1. C6H2F4 (space group P21/c): hybrid DFT (HSE06) theoretical band gap 5.3 eV
2. MgGa2PbAs4 (space group I-42m): Boltzmann equation in r2SCAN+rVV10 share of the lattice thermal conductivity that is tunnelling between modes at 300 K by the Boltzmann equation in r2SCAN 0.98 %, ratio of the best direction's lattice thermal conductivity to the worst's at 300 K by the Boltzmann equation in r2SCAN 1.15, lattice thermal conductivity in its worst direction at 300 K by the Boltzmann equation in r2SCAN 9.25 W/(m K), mean width of the phonons, as a share of their frequency, at 300 K by the Boltzmann equation in r2SCAN 0.77 %, mean lattice thermal conductivity in r2SCAN with dispersion forces at 300 K 10.2 W/(m K)